[DFT-LDA] vacancy-compensated Ca-doped HfO2 in the antipolar Pbca structure, 3.12% Ca on cation sites, 1.56% V_O on O sites, epitaxially strained to the (111) plane of the polar phase at -2% biaxial strain, in its own lowest-energy orientation, single Hf31CaO63 SQS (remark: not checked against measurements): total energy relative to the ferroelectric orthorhombic (Pca2_1) film = -23.2 meV per formula unit
[HSE06 on r2SCAN+rVV10 geometries] Pca2₁ HfO2, coherent with the (011) plane of the polar phase at -1% biaxial strain, in its own most stable orientation (remark: not checked against measurements): total energy relative to the ferroelectric orthorhombic (Pca2_1) film = 0.0 meV per formula unit
[HSE06 on r2SCAN+rVV10 geometries] tetragonal (P42/nmc) ZrO2 with Ti on 6.25% of the cation sites, clamped to the polar phase's (001) plane at 0% biaxial strain, in its own lowest orientation, one quasi-random Zr30Ti2O64 cell (remark: the same calculation in r2SCAN+rVV10 missed its lab check): total energy relative to the ferroelectric orthorhombic (Pca2_1) film = 19.6 meV per formula unit
[r2SCAN+rVV10] vacancy-compensated Mg-doped ZrO2 in the antipolar Pbca structure, 3.12% Mg on cation sites, 1.56% V_O on O sites, epitaxially strained to the (111) plane of the polar phase at 0% biaxial strain, in its own lowest-energy orientation, single Zr31MgO63 SQS (remark: not checked against measurements): total energy relative to the ferroelectric orthorhombic (Pca2_1) film = -9.3 meV per formula unit